Computed values

When Sn4In3SbSe10 [Pm, monoclinic] is calculated with PBEsol, the mean distance from Sb to its 6 nearest neighbours is 2.873 Å and the mean distance from In to its 6 nearest neighbours is 2.832 Å.
We ran PBE on Ca8P2SbAsI4 [P-1, triclinic] and found that its mean distance from Sb to its 6 nearest neighbours is 3.047 Å.
We ran PBE on Ge4BiSb3Te10 [Pm, monoclinic] and found that its mean distance from Sb to its 6 nearest neighbours is 3.109 Å and its mean distance from Bi to its 6 nearest neighbours is 3.180 Å.